DFT results

Compound; Case; Theory; Remark; Longitudinal acoustic velocity along c (open circuit) [km/s]
wurtzite AlN with Sc on 41.7% of the cation sites; (0001) film at +3% biaxial strain, one quasi-random Al28Sc20N48 cell; GGA-PBEsol; not checked against measurements; 7.52
indium- and gadolinium-codoped wurtzite AlN, with 4.17% and 4.17% of cation sites occupied, respectively; cell and ions relaxed to zero stress, single Al44In2Gd2N48 SQS cell; DFT-LDA; -; 9.76
wurtzite AlN with In on 16.7% of the cation sites, with the dopants filling adjacent basal planes in turn; stress-free, Al40In8N48 cell; r2SCAN+rVV10; -; 9.70
magnesium- and silicon-codoped wurtzite GaN, with 4.17% and 4.17% of cation sites occupied, respectively; cell and ions relaxed to zero stress, single Ga44Mg2Si2N48 SQS cell; r2SCAN+rVV10; not checked against measurements; 8.26